Simulation summary

crystal, system, theory, remark, result
polar Pca2₁ phase of HfO2 with 6.25 cat.% Lu and compensating vacancies on 1.56% of O sites, "one Hf30Lu2O63 quasi-random supercell as a single-domain (001) film, equibiaxial strain of -2%, Voigt axes set with 1 on the long axis and 3 on the polarization vector counted from the fluorite structure", DFT (LDA), not checked against measurements, "d33,eff of a clamped film along the film normal -1.97 pm/V"
"HfO2 (polar orthorhombic, No. 29) doped with Ba and W on 6.25% and 6.25% of the cation sites respectively", "unstressed, one Hf28Ba2W2O64 special quasi-random structure, single-domain, long axis labelled 1, positive 3 along the polarization relative to the fluorite parent phase", DFT-PBEsol, not checked against measurements, "effective piezoelectric coefficient d33,f of a clamped film along c -5.16 pm/V"
polar Pca2₁ phase of HfO2 with 12.5 cat.% Y and compensating vacancies on 3.12% of O sites, "one Hf28Y4O62 quasi-random supercell as a single-domain (001) film, equibiaxial strain of -2%, Voigt axes set with 1 on the long axis and 3 on the polarization vector counted from the fluorite structure", DFT-r2SCAN, not checked against measurements, "d33,eff of a clamped film along the film normal -0.25 pm/V"
"HfO2 (polar orthorhombic, No. 29) doped with La and V on 6.25% and 6.25% of the cation sites respectively", "unstressed, one Hf28La2V2O64 special quasi-random structure, single-domain, long axis labelled 1, positive 3 along the polarization relative to the fluorite parent phase", DFT (LDA), not checked against measurements; functionals disagree widely, "effective piezoelectric coefficient d33,f of a clamped film along c -5.50 pm/V"
polar orthorhombic (Pca21) ZrO2 with Ca on 6.25% of the cation sites and compensating vacancies on 3.12% of the O sites, "(111) film at 0% biaxial strain, one quasi-random Zr30Ca2O62 cell, single domain, axis 1 the long one and 3 along the polarization as counted from fluorite", DFT-r2SCAN, not checked against measurements; the polar phase is strongly distorted, "d33,eff of a clamped film along the film normal 1.70 pm/V"
wurtzite-structure GaN containing 16.7 at.% calcium and 16.7 at.% silicon relative to total cations, "(0001) film, ε_xx = ε_yy = 0%, single SQS cell (Ga32Ca8Si8N48), single ferroelectric domain", DFT-PBEsol, the same calculation in r2SCAN+rVV10 missed its lab check, "d33,eff of a clamped film along the film normal 2.80 pm/V"
wurtzite-structure ZnO containing 25 at.% sodium and 25 at.% indium relative to total cations, "zero pressure, one Zn24Na12In12O48 SQS, single-domain state", DFT-HSE06, the same calculation in r2SCAN+rVV10 missed its lab check; functionals disagree widely, "effective piezoelectric coefficient d33,f of a clamped film along c 18.31 pm/V"
wurtzite ZnS doped with 33.3% Ca on the cation sites, "zero pressure, one Zn32Ca16S48 SQS, single-domain state", DFT (LDA), not checked against measurements, "effective piezoelectric coefficient d33,f of a clamped film along c 13.47 pm/V"
wurtzite ZnO doped with 25% Ca on the cation sites, "(0001) film, ε_xx = ε_yy = -2%, single SQS cell (Zn36Ca12O48), single ferroelectric domain", DFT (LDA), the same calculation in r2SCAN+rVV10 missed its lab check, "d33,eff of a clamped film along the film normal 7.70 pm/V"
polar orthorhombic (Pca21) ZrO2 with Sn on 6.25% of the cation sites, "(001) film at -2% biaxial strain, one quasi-random Zr30Sn2O64 cell, single domain, axis 1 the long one and 3 along the polarization as counted from fluorite", DFT-r2SCAN, not checked against measurements, "d33,eff of a clamped film along the film normal -2.56 pm/V"